Calculations on the (101) surface of HfZr4O10 [I4/m] (8.5 Å film) with DFT-PBEsol yield an EA of 2.46 eV.